the a-Al0.7Si0.3O1.65/GaN heterojunction was studied in dielectric-dependent PBE0 (remark: a learned potential made the glass), where its calculated band-gap energy of the gate insulator equals 7.87 eV.

the a-Nb0.5Zr0.5O1.64N0.41/4H-SiC heterojunction was studied in dielectric-dependent PBE0 (remark: a learned potential made the glass), where its calculated band-gap energy of the gate insulator equals 3.75 eV.

the a-La0.5Sr0.5O0.76N0.33/4H-SiC heterojunction was studied in dielectric-dependent PBE0 (remark: a learned potential made the glass), where its calculated band-gap energy of the gate insulator equals 2.31 eV.

Within dielectric-dependent PBE0, the a-Sc0.6Al0.4O0.91N0.39/GaN heterojunction (remark: a learned potential made the glass) is found to have a calculated band-gap energy of the gate insulator of 4.70 eV.

the a-B0.7Ge0.3O1.65/4H-SiC heterojunction was studied in dielectric-dependent PBE0 (remark: a learned potential made the glass), where its calculated band-gap energy of the gate insulator equals 8.88 eV.

the a-Ba2Nb2O7/4H-SiC heterojunction was studied in dielectric-dependent PBE0 (remark: a learned potential made the glass), where its calculated band-gap energy of the gate insulator equals 5.99 eV.

the a-Al0.9Tm0.1O1.5/4H-SiC heterojunction was studied in dielectric-dependent PBE0 (remark: a learned potential made the glass; 4f levels left out), where its calculated band-gap energy of the gate insulator equals 6.97 eV.

the a-Pr0.8Al0.2O1.5/GaN heterojunction was studied in dielectric-dependent PBE0 (remark: a learned potential made the glass; 4f levels left out), where its calculated band-gap energy of the gate insulator equals 5.25 eV.